First-principles data

gaseous CrCp(CO)2(NO) (name: dicarbonyl(cyclopentadienyl)(nitrosyl)chromium) was studied in ωB97X-D3(BJ), where its Hirshfeld charge on the Cr atom equals 0.31 e, its Hirshfeld charge on the cyclopentadienyl ligand equals -0.01 e, its Hirshfeld charge on each carbonyl ligand equals -0.07 e and its Hirshfeld charge on the nitrosyl ligand equals -0.17 e.
gaseous Cr(CO)4(OH2)⁺ (quartet, cation of: aquatetracarbonylchromium) was studied in ωB97X-D3(BJ) (remark: a ground state's spin is unsure), where its Hirshfeld charge on the Cr atom equals 0.37 e, its Hirshfeld charge on each carbonyl ligand equals 0.10 e, its Hirshfeld charge on the aqua ligand equals 0.25 e, its Hirshfeld spin population on the Cr atom equals 2.73, its Hirshfeld spin population on each carbonyl ligand equals 0.05 and its Hirshfeld spin population on the aqua ligand equals 0.06.